Calculated properties

Crystal	Symmetry	Case	Method	Result
Ba2IrNiO6	Fm-3m	+3% biaxial strain in the (001) plane	HSE	lowest optical phonon at the zone centre (negative if imaginary) 97.73 cm⁻¹
Rb2YScSe4	P2/m	+2.4% [001] uniaxial strain, lateral dimensions fixed	DD-r2SCANH	calculated band gap 3.12 eV